Calculated properties

- Ta3MgN4 in Pmma, No. 51: r²SCAN total magnetic moment per atom 0.00 μ_B/atom
- Hf14Zr2C9 in P3m1: GGA-PBEsol total magnetic moment per atom 0.00 μ_B/atom
- UBiCsO6 in Imma, No. 74: HSE06 total magnetic moment per atom 0.00 μ_B/atom
- Mg2SrP2 in P-3m1, No. 164: r²SCAN with the gap of HSE06, with independent particles extinction coefficient κ of the film at a wavelength of 248 nm 1.91, n_film(248 nm) 3.02
- Al2InSb3 in Cc, No. 9: r²SCAN+rVV10 total magnetic moment per atom 0.00 μ_B/atom
- DyInI3Br in P21/c: HSE06 (remark: 4f levels left out) calculated bandgap energy 3.22 eV
- BiSbTe2Se2 in Cm, No. 8: r²SCAN+rVV10 total magnetic moment per atom 0.00 μ_B/atom
- CuPt2Ba(0001) in R-3m, No. 166: r²SCAN surface energy σ 0.80 J/m²
- Ga6Ba5O14 in Cmc21, No. 36: r²SCAN volume 16.2 Å3/atom
- PtPd3Na2Se6 in P-3m1, No. 164: r²SCAN+rVV10 ρ 6.48 g cm⁻³, ΔE vs. competing phases 10 meV/atom, cohesive energy Ec 3.76 eV/atom
- Ba5SrTe2O12 in I41/a, temperature: 400: r²SCAN+rVV10 phonon thermal conductivity along the c axis at 400 K from r2SCAN Boltzmann transport calculations 0.59 W m⁻¹ K⁻¹
- AgLiTe(110) in F-43m, No. 216: r²SCAN+rVV10 surface energy σ 0.41 J/m²